We ran HSE06 hybrid DFT on a neutral C interstitial in AgCu6In in P-6m2 (24-atom cell) and found that its electronic density of states near the Fermi level (within about 0.4 eV) is 0.207 states/eV per atom.
We ran LAK on CoFePd3Ni3 in P4mm and found that its electronic density of states near the Fermi level (within about 0.4 eV) is 1.007 states/eV per atom, its near-E_F spin polarization is -73.98 % and its highest spin magnetic moment among all atomic sites is 3.447 Bohr magnetons.